Simulation summary

EtCOOH adsorbed on α-cristobalite SiO2(101) with 2.4 OSiMe3 and 2.4 OH per nm² (associative (non-dissociative) adsorption at 0.61 nm⁻²) was studied in rev-vdW-DF2//r2SCAN+rVV10 (remark: not checked against measurements; distant slab atoms move, so it may depend on the cell's size; one of several forms of this termination; at best metastable, as a reacted form is lower in r2SCAN+rVV10), where its adsorption energy, defined as E(adsorbate/surface) − E(surface) − E(free adsorbate) equals -0.79 eV.